Computed values

CsCOF3 (space group P21/c), N substituting for O, 1 in 4 by HSE06 (remark: doubtful: two programs disagree under PBEsol) -> unit cell dimension a 6.140 Å, length of lattice vector b 7.954 Å, cell parameter along the c axis 9.541 Å, change in average atomic volume 1.287 %
hexagonal STi (space group P-6m2, hexagonal), sulfur-site iodine, substitution level 1/27 by SevenNet-0 (machine-learned potential) -> substitution energy E_sub 3.15 eV
hexagonal Ba3C3IrN3 (space group P63/m, hexagonal) by HSE06 (remark: doubtful: it includes the strain energy of another functional's geometry) -> enthalpy of formation -0.70 eV atom⁻¹
trigonal AgInZn (space group P3m1, trigonal) by r²SCAN -> unit cell dimension a 3.151 Å, cell parameter along the c axis 6.653 Å
Cr3Si-type Nb3Pt, niobium-site calcium, substitution level 1/24 by GGA-PBEsol -> substitution energy E_sub 1.70 eV
monoclinic Ge4LaPd10Sc (space group C2/m, monoclinic) by AM05 (remark: doubtful: it includes the strain energy of another functional's geometry) -> energy of mixing ΔE_mix (reference states: ScPd5Ge2 and LaPd5Ge2, both in space group Immm) 2.979 meV per atom
orthorhombic O6Ti2V (space group Pnnm, orthorhombic), (001) surface plane, 12.4 Å slab by HSE06 -> mean nearest-neighbour distance 1.822 Å, z_max − z_min of the slab's atomic positions 11.38 Å, minimum interatomic distance 1.793 Å
orthorhombic La3Mn2N5 (space group Immm, orthorhombic), (010) surface plane, 5.6 Å slab by GGA-PBEsol (remark: not the ground state) -> specific surface energy 1.42 J m-2
orthorhombic In2N3Sc (space group Immm, orthorhombic), (010) surface plane, 9.3 Å slab by r2SCAN+rVV10+SOC -> ionization energy 4.27 eV
orthorhombic N2SiZn, zinc-site nickel, substitution level 1/8 by EV93 -> total magnetization of the cell 1.998 μB, maximum local spin moment 1.493 μB
monoclinic Ag4GaSn (space group C2/m, monoclinic), neutral interstitial boron atom, 24-atom host supercell by r²SCAN -> N(E) within ~0.4 eV of EF 0.286 states/eV per atom
hexagonal Au3Pt (space group P-6m2, hexagonal), platinum-site silver, substitution level 1/9 by LDA (remark: doubtful) -> N(E) within ~0.4 eV of EF 0.437 states/eV per atom